DFT results

orthorhombic Rb₂SbF₅ [Cmcm], (001) face, 16.9 Å film | GGA-PBEsol | surface energy per unit area: 0.23 J/m²
Ca2SiO4 [C2/c] | HSE | calculated minimum direct band gap: 6.209 eV